When B on Si's site next to a vacancy of O in HfSiO4 in I41/amd (charge +2, spin 1/2, about Cs symmetry, nucleus: Hf with 8 O at 2.10 to 2.26 Å, 4.15 Å from the atom with the most spin, mean of 2 alike) is calculated with r2SCAN on HSE06 geometries (remark: the isotropic part lacks core polarization), the isotropic component of the ¹⁷⁷Hf hyperfine tensor is -2.25 MHz and the dipolar ¹⁷⁷Hf hyperfine coupling constant T (A∥ = a<sub>iso</sub> + 2T) is -0.07 MHz. When Ge on Al's site in Ga7AlAs8 in F-43m (an ordered alloy) is calculated with HSE06 + a hydrogenic model with r2SCAN's band mass (remark: spin-orbit coupling matters here, and is left out; this method missed its lab check), the trap level E<sub>t</sub> − E<sub>v</sub> (+/0) is 1.48 eV and the donor ionization energy (+/0) is 0.00 eV. We ran DFT (PBEsol) on a-W<sub>54</sub>N<sub>36</sub>O<sub>10</sub> (liquid-quenched) (remark: a learned potential made the glass) and found that its shortest O–O distance is 2.37 Å, its shortest O–N distance is 2.25 Å, its shortest O–W distance is 1.86 Å, its shortest N–N distance is 2.44 Å, its shortest N–W distance is 1.83 Å and its shortest W–W distance is 2.45 Å. When an Al vacancy near the interface of SiO2 on the polar faces of Al0.25Ga0.75N (0.6 Å into the Al0.25Ga0.75N from interface 1, the metal face, (0001), of Al0.25Ga0.75N against SiO2, at a site bonded to 3 N + 1 O, Fermi level at the VBM of Al0.25Ga0.75N, against fcc Al) is calculated with hybrid DFT (HSE06) (remark: one site in one model; a broken-symmetry spin state; a hybrid's energy for a metal is a doubtful reference; not checked against measurements), the defect formation energy in charge state 0 is 7.84 eV.